First-principles data

short-circuited thin-film capacitor of (001)-oriented P4mm BaTiO3 contacted by the SrO planes of two SrRuO3(001) electrodes, 9 cation planes thick, ending in TiO2, cubic perovskite SrRuO3 strained to fit the film, abrupt single-domain model, polarity named as it started by HSE06 band edges on the r2SCAN+rVV10 line-up (remark: this method missed its lab check; the film is so thin that its interfaces distort its middle; the film lost most of its polarization as it relaxed) => electron injection barrier at the electrode from which the polarization points away 1.17 eV, EC − EF at the interface that the polarisation points towards 1.08 eV, p-type SBH (polarization away from the interface) 2.12 eV, depth of the valence-band maximum below the electrode Fermi level (P toward the interface) 2.20 eV
orthorhombic (Pca2_1) Hf0.5Zr0.5O2(001) ferroelectric capacitor with W(111) electrodes at zero bias, single-domain ordered-alloy slab with 8 cation planes, bcc tungsten strained to fit it, atomically abrupt interfaces, polarization measured from the cubic fluorite structure by r2SCAN+rVV10 (remark: the same calculation in HSE06 missed its lab check; the electrode is strained by up to 6.7%) => electron injection barrier at the electrode from which the polarization points away 1.57 eV, EC − EF at the interface that the polarisation points towards 2.18 eV, p-type SBH (polarization away from the interface) 3.06 eV, depth of the valence-band maximum below the electrode Fermi level (P toward the interface) 2.45 eV
orthorhombic (Pca2_1) Hf0.5Zr0.5O2(001) ferroelectric capacitor with Mo(110) electrodes at zero bias, 8-cation-layer ordered-alloy film, bcc-Mo electrodes strained to the film lattice, monodomain, sharp interfaces, P relative to cubic fluorite, topmost cation layer fully substituted with Al, 1/2 O vacancies at the top interface per cation in that layer, P pointing toward the top electrode by PBEsol with a finer k-mesh on r2SCAN+rVV10 geometries (remark: the same calculation in HSE06 missed its lab check) => electron injection barrier at the electrode from which the polarization points away 1.33 eV, EC − EF at the interface that the polarisation points towards 0.80 eV, p-type SBH (polarization away from the interface) 2.69 eV, depth of the valence-band maximum below the electrode Fermi level (P toward the interface) 3.22 eV
shorted Hf0.5Zr0.5O2-based FeCAP (Pca21 phase, (111) orientation) with VN(111) electrodes terminated by nitrogen, NaCl-type VN strained onto a cation-ordered film of 6 cation planes, sharp-interface monodomain model, polarization relative to the cubic CaF₂-type structure by RPBE on r2SCAN+rVV10 geometries (remark: the same calculation in HSE06 missed its lab check; the electrode is strained by up to 6.9%; an electrode reconstructed) => electron injection barrier at the electrode from which the polarization points away 1.45 eV, EC − EF at the interface that the polarisation points towards 1.34 eV, p-type SBH (polarization away from the interface) 2.67 eV, depth of the valence-band maximum below the electrode Fermi level (P toward the interface) 2.79 eV